With r2SCAN+rVV10, we obtain for 1T-PdTe2 a net transport spin polarization along the majority-spin direction of 0.00 %, an rms Fermi velocity of 7.84 10⁵ m/s, a lowest plasma frequency ωp along any direction of 5.17 eV, a resistivity–mean free path product of 13.7 10⁻¹⁶ Ω m², a ρ0λ along the optimal transport axis of 13.0 10⁻¹⁶ Ω m² and a worst-axis ρλ product of 15.2 10⁻¹⁶ Ω m².

With r²SCAN, we obtain for Nb4Ru (space group R-3m) a net transport spin polarization along the majority-spin direction of 0.00 %, a lowest plasma frequency ωp along any direction of 5.46 eV, a free-carrier plasma frequency along the direction where it is highest of 6.02 eV, a resistivity–mean free path product of 9.9 10⁻¹⁶ Ω m², a ρ0λ along the optimal transport axis of 9.6 10⁻¹⁶ Ω m² and a worst-axis ρλ product of 10.5 10⁻¹⁶ Ω m².

With r²SCAN, we obtain for Hf4C3Sb (space group P63/mmc) a net transport spin polarization along the majority-spin direction of 0.00 %, a lowest plasma frequency ωp along any direction of 2.75 eV, a free-carrier plasma frequency along the direction where it is highest of 4.90 eV, a resistivity–mean free path product of 19.9 10⁻¹⁶ Ω m², a ρ0λ along the optimal transport axis of 16.0 10⁻¹⁶ Ω m² and a worst-axis ρλ product of 38.8 10⁻¹⁶ Ω m².

With r²SCAN, we obtain for Ca2Cu (space group Pnma) a net transport spin polarization along the majority-spin direction of 0.00 %, a lowest plasma frequency ωp along any direction of 3.03 eV, a free-carrier plasma frequency along the direction where it is highest of 3.56 eV, a resistivity–mean free path product of 20.4 10⁻¹⁶ Ω m², a ρ0λ along the optimal transport axis of 18.6 10⁻¹⁶ Ω m² and a worst-axis ρλ product of 24.0 10⁻¹⁶ Ω m².

With r²SCAN, we obtain for alpha-WB (space group I41/amd) a net transport spin polarization along the majority-spin direction of 0.00 %, a lowest plasma frequency ωp along any direction of 4.97 eV, a free-carrier plasma frequency along the direction where it is highest of 6.31 eV, a resistivity–mean free path product of 10.6 10⁻¹⁶ Ω m², a ρ0λ along the optimal transport axis of 9.3 10⁻¹⁶ Ω m² and a worst-axis ρλ product of 14.5 10⁻¹⁶ Ω m².

With r²SCAN, we obtain for Sc2CSb (space group P63/mmc) a net transport spin polarization along the majority-spin direction of 0.00 %, a lowest plasma frequency ωp along any direction of 1.30 eV, a free-carrier plasma frequency along the direction where it is highest of 5.46 eV, a resistivity–mean free path product of 20.8 10⁻¹⁶ Ω m², a ρ0λ along the optimal transport axis of 14.6 10⁻¹⁶ Ω m² and a worst-axis ρλ product of 141.7 10⁻¹⁶ Ω m².

With r²SCAN, we obtain for Zr4ZnSi (space group P4/mcc) a net transport spin polarization along the majority-spin direction of 0.00 %, a lowest plasma frequency ωp along any direction of 2.88 eV, a free-carrier plasma frequency along the direction where it is highest of 3.89 eV, a resistivity–mean free path product of 14.4 10⁻¹⁶ Ω m², a ρ0λ along the optimal transport axis of 10.9 10⁻¹⁶ Ω m² and a worst-axis ρλ product of 17.2 10⁻¹⁶ Ω m².

With r²SCAN, we obtain for Y5AlS4 (space group I4/m) a net transport spin polarization along the majority-spin direction of 0.00 %, a lowest plasma frequency ωp along any direction of 3.45 eV, a free-carrier plasma frequency along the direction where it is highest of 4.28 eV, a resistivity–mean free path product of 23.0 10⁻¹⁶ Ω m², a ρ0λ along the optimal transport axis of 18.1 10⁻¹⁶ Ω m² and a worst-axis ρλ product of 26.6 10⁻¹⁶ Ω m².

With r²SCAN, we obtain for Y5AlTe4 (space group I4/m) a net transport spin polarization along the majority-spin direction of 0.00 %, a lowest plasma frequency ωp along any direction of 3.22 eV, a free-carrier plasma frequency along the direction where it is highest of 3.82 eV, a resistivity–mean free path product of 25.8 10⁻¹⁶ Ω m², a ρ0λ along the optimal transport axis of 21.2 10⁻¹⁶ Ω m² and a worst-axis ρλ product of 28.9 10⁻¹⁶ Ω m².

With r²SCAN, we obtain for Sc2GaSi (space group P21/m) a net transport spin polarization along the majority-spin direction of 0.00 %, a lowest plasma frequency ωp along any direction of 2.10 eV, a free-carrier plasma frequency along the direction where it is highest of 5.06 eV, a resistivity–mean free path product of 15.5 10⁻¹⁶ Ω m², a ρ0λ along the optimal transport axis of 7.8 10⁻¹⁶ Ω m² and a worst-axis ρλ product of 44.2 10⁻¹⁶ Ω m².

With r2SCAN+rVV10, we obtain for Hf3Ir (space group I-42m) a net transport spin polarization along the majority-spin direction of -2 %, an rms Fermi velocity of 1.61 10⁵ m/s, a lowest plasma frequency ωp along any direction of 1.53 eV, a resistivity–mean free path product of 25.9 10⁻¹⁶ Ω m², a ρ0λ along the optimal transport axis of 16.9 10⁻¹⁶ Ω m² and a worst-axis ρλ product of 35.4 10⁻¹⁶ Ω m².

Calculations on As3Se4 (space group C2/m) with r2SCAN+rVV10 yield a net transport spin polarization along the majority-spin direction of 0.00 %, an rms Fermi velocity of 6.08 10⁵ m/s, a lowest plasma frequency ωp along any direction of 1.64 eV, a resistivity–mean free path product of 33.8 10⁻¹⁶ Ω m², a ρ0λ along the optimal transport axis of 20.7 10⁻¹⁶ Ω m² and a worst-axis ρλ product of 74.3 10⁻¹⁶ Ω m².

Calculations on YCu2P2 (space group P-3m1) with r²SCAN yield a net transport spin polarization along the majority-spin direction of 0.00 %, a lowest plasma frequency ωp along any direction of 4.61 eV, a free-carrier plasma frequency along the direction where it is highest of 4.86 eV, a resistivity–mean free path product of 12.8 10⁻¹⁶ Ω m², a ρ0λ along the optimal transport axis of 12.6 10⁻¹⁶ Ω m² and a worst-axis ρλ product of 12.9 10⁻¹⁶ Ω m².

With r²SCAN, we obtain for TaSi2 (space group I4/mmm) a net transport spin polarization along the majority-spin direction of 0.00 %, a lowest plasma frequency ωp along any direction of 5.10 eV, a free-carrier plasma frequency along the direction where it is highest of 6.24 eV, a resistivity–mean free path product of 12.8 10⁻¹⁶ Ω m², a ρ0λ along the optimal transport axis of 11.7 10⁻¹⁶ Ω m² and a worst-axis ρλ product of 15.6 10⁻¹⁶ Ω m².

Calculations on B2 LiAl with r²SCAN yield a net transport spin polarization along the majority-spin direction of 0.00 %, a lowest plasma frequency ωp along any direction of 7.66 eV, a free-carrier plasma frequency along the direction where it is highest of 7.66 eV, a resistivity–mean free path product of 10.4 10⁻¹⁶ Ω m², a ρ0λ along the optimal transport axis of 10.4 10⁻¹⁶ Ω m² and a worst-axis ρλ product of 10.4 10⁻¹⁶ Ω m².

Calculations on Zr2Nb2Rh (space group I4/mmm) with r²SCAN yield a net transport spin polarization along the majority-spin direction of 0.00 %, a lowest plasma frequency ωp along any direction of 3.02 eV, a free-carrier plasma frequency along the direction where it is highest of 5.19 eV, a resistivity–mean free path product of 10.0 10⁻¹⁶ Ω m², a ρ0λ along the optimal transport axis of 7.9 10⁻¹⁶ Ω m² and a worst-axis ρλ product of 21.7 10⁻¹⁶ Ω m².

Calculations on Zr4Pt2N (space group Fd-3m) with r²SCAN yield a net transport spin polarization along the majority-spin direction of 0.00 %, a lowest plasma frequency ωp along any direction of 1.03 eV, a free-carrier plasma frequency along the direction where it is highest of 1.03 eV, a resistivity–mean free path product of 103.5 10⁻¹⁶ Ω m², a ρ0λ along the optimal transport axis of 103.5 10⁻¹⁶ Ω m² and a worst-axis ρλ product of 103.5 10⁻¹⁶ Ω m².

Calculations on CoGa3 (space group P42/mnm) with r²SCAN yield a net transport spin polarization along the majority-spin direction of 0.00 %, a lowest plasma frequency ωp along any direction of 2.50 eV, a free-carrier plasma frequency along the direction where it is highest of 2.60 eV, a resistivity–mean free path product of 34.4 10⁻¹⁶ Ω m², a ρ0λ along the optimal transport axis of 31.2 10⁻¹⁶ Ω m² and a worst-axis ρλ product of 36.3 10⁻¹⁶ Ω m².

With r²SCAN, we obtain for LiHfSe2 (space group P-3m1) a net transport spin polarization along the majority-spin direction of 0.00 %, a lowest plasma frequency ωp along any direction of 1.76 eV, a free-carrier plasma frequency along the direction where it is highest of 5.09 eV, a resistivity–mean free path product of 17.6 10⁻¹⁶ Ω m², a ρ0λ along the optimal transport axis of 12.4 10⁻¹⁶ Ω m² and a worst-axis ρλ product of 101.3 10⁻¹⁶ Ω m².

Calculations on VIrBe4 (space group F-43m) with r²SCAN yield a net transport spin polarization along the majority-spin direction of 84 %, a lowest plasma frequency ωp along any direction of 3.56 eV, a free-carrier plasma frequency along the direction where it is highest of 3.56 eV, a resistivity–mean free path product of 12.6 10⁻¹⁶ Ω m², a ρ0λ along the optimal transport axis of 12.6 10⁻¹⁶ Ω m² and a worst-axis ρλ product of 12.6 10⁻¹⁶ Ω m².

Calculations on In2SnBi2 (space group C2/m) with r2SCAN+rVV10 yield a net transport spin polarization along the majority-spin direction of 0.00 %, an rms Fermi velocity of 12.16 10⁵ m/s, a lowest plasma frequency ωp along any direction of 7.72 eV, a resistivity–mean free path product of 9.9 10⁻¹⁶ Ω m², a ρ0λ along the optimal transport axis of 9.6 10⁻¹⁶ Ω m² and a worst-axis ρλ product of 10.4 10⁻¹⁶ Ω m².

Calculations on Hf3Rh (space group I-42m) with r²SCAN yield a net transport spin polarization along the majority-spin direction of 0.00 %, a lowest plasma frequency ωp along any direction of 1.52 eV, a free-carrier plasma frequency along the direction where it is highest of 2.21 eV, a resistivity–mean free path product of 24.4 10⁻¹⁶ Ω m², a ρ0λ along the optimal transport axis of 16.1 10⁻¹⁶ Ω m² and a worst-axis ρλ product of 32.8 10⁻¹⁶ Ω m².

Calculations on perovskite Sc3AlN with r²SCAN yield a net transport spin polarization along the majority-spin direction of 0.00 %, a lowest plasma frequency ωp along any direction of 3.09 eV, a free-carrier plasma frequency along the direction where it is highest of 3.09 eV, a resistivity–mean free path product of 18.9 10⁻¹⁶ Ω m², a ρ0λ along the optimal transport axis of 18.9 10⁻¹⁶ Ω m² and a worst-axis ρλ product of 18.9 10⁻¹⁶ Ω m².

With r²SCAN, we obtain for Ta2Se3 (space group P21/m) a net transport spin polarization along the majority-spin direction of 0.00 %, a lowest plasma frequency ωp along any direction of 1.41 eV, a free-carrier plasma frequency along the direction where it is highest of 2.77 eV, a resistivity–mean free path product of 38.7 10⁻¹⁶ Ω m², a ρ0λ along the optimal transport axis of 22.6 10⁻¹⁶ Ω m² and a worst-axis ρλ product of 81.6 10⁻¹⁶ Ω m².

With r²SCAN, we obtain for ZrGeSb (space group P4/nmm) a net transport spin polarization along the majority-spin direction of 0.00 %, a lowest plasma frequency ωp along any direction of 2.34 eV, a free-carrier plasma frequency along the direction where it is highest of 5.17 eV, a resistivity–mean free path product of 18.6 10⁻¹⁶ Ω m², a ρ0λ along the optimal transport axis of 13.8 10⁻¹⁶ Ω m² and a worst-axis ρλ product of 61.1 10⁻¹⁶ Ω m².

With r2SCAN+D4, we obtain for LaLuPt (space group P4/nmm) a net transport spin polarization along the majority-spin direction of 0.00 %, an rms Fermi velocity of 4.19 10⁵ m/s, an a-axis plasma energy ħω_p of 3.56 eV, an unscreened plasma frequency along b of 3.56 eV, a Drude plasma frequency for E ∥ c of 5.12 eV and a lowest plasma frequency ωp along any direction of 3.56 eV.

With r2SCAN+rVV10, we obtain for Sn4As3 (space group R3m) a net transport spin polarization along the majority-spin direction of 0.00 %, an rms Fermi velocity of 7.28 10⁵ m/s, a lowest plasma frequency ωp along any direction of 3.86 eV, a resistivity–mean free path product of 21.4 10⁻¹⁶ Ω m², a ρ0λ along the optimal transport axis of 15.7 10⁻¹⁶ Ω m² and a worst-axis ρλ product of 26.2 10⁻¹⁶ Ω m².

With r2SCAN+rVV10, we obtain for BiIn2Te3 (space group P-3m1) a net transport spin polarization along the majority-spin direction of 0.00 %, an rms Fermi velocity of 6.96 10⁵ m/s, a lowest plasma frequency ωp along any direction of 4.08 eV, a resistivity–mean free path product of 21.6 10⁻¹⁶ Ω m², a ρ0λ along the optimal transport axis of 20.9 10⁻¹⁶ Ω m² and a worst-axis ρλ product of 21.9 10⁻¹⁶ Ω m².

Calculations on Ti2NbO6 (space group P-31m) with r²SCAN yield a net transport spin polarization along the majority-spin direction of 98 %, a lowest plasma frequency ωp along any direction of 1.43 eV, a free-carrier plasma frequency along the direction where it is highest of 2.31 eV, a resistivity–mean free path product of 25.8 10⁻¹⁶ Ω m², a ρ0λ along the optimal transport axis of 16.1 10⁻¹⁶ Ω m² and a worst-axis ρλ product of 37.1 10⁻¹⁶ Ω m².

With r2SCAN+rVV10, we obtain for TlPb2Se3 (space group P-3m1) a net transport spin polarization along the majority-spin direction of 0.00 %, an rms Fermi velocity of 5.36 10⁵ m/s, a lowest plasma frequency ωp along any direction of 3.58 eV, a resistivity–mean free path product of 21.7 10⁻¹⁶ Ω m², a ρ0λ along the optimal transport axis of 21.5 10⁻¹⁶ Ω m² and a worst-axis ρλ product of 21.8 10⁻¹⁶ Ω m².

Calculations on Pd3Tl2S2 (space group R-3m) with r2SCAN+rVV10 yield a net transport spin polarization along the majority-spin direction of 0.00 %, an rms Fermi velocity of 3.76 10⁵ m/s, a lowest plasma frequency ωp along any direction of 2.76 eV, a resistivity–mean free path product of 24.9 10⁻¹⁶ Ω m², a ρ0λ along the optimal transport axis of 23.9 10⁻¹⁶ Ω m² and a worst-axis ρλ product of 25.4 10⁻¹⁶ Ω m².

Calculations on YAg4Zn2 (space group I4/mmm) with r²SCAN yield a net transport spin polarization along the majority-spin direction of 0.00 %, a lowest plasma frequency ωp along any direction of 5.17 eV, a free-carrier plasma frequency along the direction where it is highest of 5.45 eV, a resistivity–mean free path product of 12.2 10⁻¹⁶ Ω m², a ρ0λ along the optimal transport axis of 11.7 10⁻¹⁶ Ω m² and a worst-axis ρλ product of 13.3 10⁻¹⁶ Ω m².